{"compound": "Cd3ZnSe2Te2", "space_group": "P3m1, trigonal", "method": "DFT (PBE)", "a-axis length [Å]": 4.437, "lattice parameter c [Å]": 14.56, "theoretical density [g/cc]": 5.454, "mean NN distance [Å]": 2.682}
{"compound": "Ba2PbSnO6", "space_group": "P4/mmm, tetragonal", "system": "-2.25% isotropic strain within the (001) plane", "method": "DFT (PBEsol)", "a-axis length [Å]": 5.825, "lattice parameter c [Å]": 4.270, "theoretical density [g/cc]": 7.985, "mean NN distance [Å]": 2.226, "d_min(Sn–first shell) [Å]": 2.012, "d_max from Sn to its first coordination shell [Å]": 2.135}
{"compound": "PbSi4C3Ge2", "space_group": "R3m, rhombohedral", "method": "rev-vdW-DF2", "a-axis length [Å]": 3.171, "lattice parameter c [Å]": 52.78, "theoretical density [g/cc]": 5.428, "mean NN distance [Å]": 2.107}
{"compound": "AuCoIn", "space_group": "P63/mmc, hexagonal", "method": "DFT (PBEsol)", "a-axis length [Å]": 4.448, "lattice parameter c [Å]": 5.486, "theoretical density [g/cc]": 13.10, "mean NN distance [Å]": 2.626}